lithium bismuthide (Li$_{3}$Bi) in P6$_{3}$/mmc | r²SCAN+D3(BJ) | calculated E$_{g}$ (direct): 1.321 eV
CdHgBe2S4 in P3m1, (11-20) surface, 9.3 Å film | PBE+D3(BJ) | electron affinity χ: 3.97 eV
HfNbO4 in P-4m2, No. 115, substitutional tantalum impurity at the hafnium site (TaHf), site fraction 1/4 | PBEsol | length of lattice vector a: 3.539 Å | cell length c: 5.075 Å | average distance from the dopant site to its 4 nearest neighbors: 1.908 Å | change in average atomic volume: 0.573 %
TaNb$_{7}$C$_{2}$N$_{2}$ in Pm | r²SCAN | volumetric mass density: 8.820 g/cm^3 | ⟨d$_{NN}$⟩: 2.174 Å | length of lattice vector a: 4.917 Å | b lattice parameter: 3.122 Å | cell length c: 10.83 Å | lattice angle β of the conventional cell: 90.09 °
ZrTiSi$_{2}$, (100) slab, around 7 Å in thickness, indices relative to the ordered structure's axes, outermost Ti exchanged for W | PBE | workfunction: 4.10 eV
LiPd$_{2}$Tl in I4/mmm, substitutional Cd impurity at the Tl site (Cd$_{\mathrm{Tl}}$), on 1 of 8 sublattice sites | MACE-MPA-0 (machine-learned potential) | ΔE$_{sub}$: -0.24 eV
Mo$_{6}$SbS$_{8}$ in R-3, neutral S vacancy (V$_{\mathrm{S}}$) (next to 4 Mo), supercell of 30 atoms | GFN1-xTB (tight binding) | DOS within ~0.4 eV of E$_{F}$: 0.665 states/eV per atom
CdI2-type vanadium ditelluride, two-dimensional structure, 1L | LDA | DOS within ~0.2 eV of E$_{F}$: 0.682 states/eV per atom | spin polarization around the Fermi energy: -20.75 % | maximum local spin moment: 0.762 μ_B